- Si2GeN4 (space group P21/m), +1.2% shear strain between [100] and [010]: r2SCAN theoretical band gap 4.21 eV
- NbWSe4 (space group P-3m1): rev-vdW-DF2 density of states within about 0.4 eV of the Fermi level 0.390 states/eV per atom
- rock-salt TmN: PET-OMat-S (machine-learned potential) shear modulus (Hill average) 135.9 GPa, Young's modulus (Hill average) 321.9 GPa, elastic constant C11 355.9 GPa, elastic constant C12 76.72 GPa, elastic constant C44 133.6 GPa, Poisson's ratio (Hill average) 0.184
- AgW (space group Pmma): PBE+rVV10L (remark: doubtful: it includes the strain energy of another functional's geometry) formation energy 0.67 eV/atom